We ran GGA-PBEsol on substitutional antimony on the aluminum site (12-fold site) in ε-Fe5Al8 (site fraction 1/16) (remark: doubtful) and found that its net spin moment of the cell is 13.95 μB.
We ran MS0 on substitutional gold on the germanium site in phenacite-type germanium nitride (site fraction 1/18) and found that its net spin moment of the cell is 1 μB and its largest spin moment on one atom is 0.318 μB.
When substitutional sulfur on the oxygen site (site 3 of 4) in K6CuSi2O8 (space group #2) (doped with 12.5% sulfur) is calculated with r²SCAN, the net spin moment of the cell is 1 μB and the largest spin moment on one atom is 0.558 μB.
When a neutral platinum-on-silver antisite in Pt2AgS3 (space group #164) (periodic cell with 36 atoms) is calculated with OFR2 (remark: doubtful: the moment doesn't fit the electron count, so bands are partly filled on this k-mesh), the net spin moment of the cell is 0.704 μB and the largest spin moment on one atom is 0.208 μB.
When a neutral lanthanum-site vacancy in LaYO3 (lanthanum yttrium oxide) (space group #187) (periodic cell with 45 atoms) is calculated with GGA-PBEsol (remark: doubtful: the moment doesn't fit the electron count, so bands are partly filled on this k-mesh), the net spin moment of the cell is 1.447 μB and the largest spin moment on one atom is 0.108 μB.
When a neutral Mg vacancy in MgAl4O7 (space group C2/c) (48-atom cell) is calculated with r²SCAN, the net spin moment of the cell is 2 μB and the largest spin moment on one atom is 0.578 μB.
When substitutional rhenium on the silicon site (site 6 of 8) in 24R-silicon carbide (doped with 12.5% rhenium) is calculated with GGA-PBEsol (remark: doubtful: the moment doesn't fit the electron count, so bands are partly filled on this k-mesh), the net spin moment of the cell is 0.506 μB and the largest spin moment on one atom is 0.195 μB.
We ran r²SCAN on a neutral oxygen-site vacancy (next to 1 Al, 1 Mn and 1 W) in Al2MnWO8 (space group #65) (periodic cell with 48 atoms) and found that its net spin moment of the cell is 12 μB and its largest spin moment on one atom is 3.275 μB.